Computed values

Within DFT (PBEsol), neutral palladium on the silver site ($\mathrm{Pd_{Ag}}$) (next to 8 Ba) in monoclinic Ag$_5$PdBa$_6$ (space group C2/m) (36-atom supercell, referenced to the pure elements) is found to have a defect formation energy of -0.58 eV.
A neutral Ta vacancy in ZrTaC2 (space group R-3m) (32-atom cell, from the pure elements) was studied in PET-OMAD-S (machine-learned potential), where its defect formation energy equals 6.41 eV.
Within DFT (PBEsol), neutral selenium on the sulfur site ($\mathrm{Se_{S}}$) (site 2 of 2) in orthorhombic ordered PbS$_{0.75}$Se$_{0.25}$ (space group Cmmm) (32-atom supercell, referenced to the pure elements) is found to have a defect formation energy of 0.05 eV.
A neutral oxygen vacancy ($\mathrm{V_{O}}$) in cubic InPtBa$_2$O$_6$ (space group Fm$\bar{3}$m) (30-atom supercell, referenced to the pure elements) was studied in r2SCAN meta-GGA, where its defect formation energy equals 2.34 eV.